First-principles data

r²SCAN predicts that D019 Ir3W (P6_3/mmc, no. 194) (for T = 600 K) (remark: metallic, and in good metals electrons carry most of the heat; by r2SCAN, their part is 41 W/(m K) at 300 K; the lattice part leaves out scattering by electrons, so may be too high) has a κ_ph of 11 W/mK, an isotopically pure lattice thermal conductivity of 11 W/mK, a lattice contribution to the thermal conductivity with 100 nm grains of 8.9 W/mK, a phonon thermal diffusivity of 3.8 mm²/s, an isochoric volumetric heat capacity of 2.84 MJ/(m³ K) and a heat-capacity-weighted anharmonic phonon linewidth as a percentage of frequency of 0.57.